Simulation summary

F-43m AlSb(110) on F-43m YNiSb(110) / r²SCAN+rVV10 with HSE06 band edges / valence offset (film less substrate) -0.83 eV / conduction offset (film less substrate) 0.33 eV
amorphous Pr0.6La0.4O1.09N0.27 on 4H-SiC / dielectric-dependent PBE0 (remark: a learned potential made the glass; 4f levels left out) / computed insulator gap 3.316 eV
bcc W (100)/monoclinic Zn3Mo2O9 (10-2) interface / r²SCAN+rVV10 with HSE06 band edges (remark: this method failed a lab check: a barrier's change between two metals on one substrate) / electron barrier 1.05 eV / hole barrier 3.35 eV
R-3m Ca2PI(10-11) on F-43m SiGe(110) / r²SCAN+rVV10 / work of separation 0.73 J/m² / shortest distance across 2.37 Å / interface dipole -1.94 eV
tetragonal Hf3Te2 (001) on trigonal AgScSe2 (10-12) / r²SCAN+rVV10 (remark: this method failed a lab check: work of separation) / work of separation 0.34 J/m²
CuPd (110) bonded to Sr-terminated orthorhombic perovskite-structured SrHfO3 (101) / r²SCAN+rVV10 / spacing 2.42 Å
I4/mmm WSi2(001) on I4/mmm Na4OI2(001) / r²SCAN+rVV10 / shortest distance across 3.01 Å / interface dipole 1.09 eV
Ti (10-10)/single-layer HfS2 junction / r²SCAN+rVV10 with HSE06 band edges (remark: the sheet didn't stay whole; this method failed a lab check: a barrier's change between two contacts, against spectra) / electron barrier 0.584 eV / hole barrier 1.469 eV
I4/mmm Y2BiO2(001) on P63/mmc AgCoO2(10-12) / r²SCAN+rVV10 / shortest distance across 2.23 Å / interface dipole -1.10 eV
Ti5Si3(0001)/Si(111) interface with Bi substituted for Si, 1.95×10¹⁴ per cm² / r2SCAN (remark: a nearly equal site gives another shift; the contact is strongly strained; the reference site may not be converged; an idealized interface; this method failed its lab check) / segregation energy (from the interior of Si) -1.24 eV / segregation energy (from the interior of Ti5Si3) -1.07 eV / partition energy (inside Ti5Si3 less inside Si) -0.17 eV
W2B/β-Ga2O3 (-201) Schottky contact / r2SCAN / interface energy 1.68 J/m²
Mo0.25W0.75S2 on HfSeS / HSE06 with r²SCAN's spin-orbit shift / computed lower sheet's gap 1.411 eV / computed upper sheet's gap 2.048 eV